First-principles data

## Ga2SiTe (I-42d, tetragonal), ε_[001] = +1%, uniaxial
mTASK results
calculated VBM–CBM gap: 1.64 eV

## ordered ZrS0.25Te1.75 (P3m1, trigonal)
DFT-HSE06 results
calculated VBM–CBM gap: 0.00 eV

## HfInTe2 (R-3m, rhombohedral), constrained to the HfInSe2 lattice
DFT-HSE06 results
calculated VBM–CBM gap: 0.00 eV

## ordered In0.5Ga0.25Al0.25P0.75Sb0.25 (Cm, monoclinic), ε_biax = +2% in the (001) plane
DFT-HSE06 results
calculated VBM–CBM gap: 0.96 eV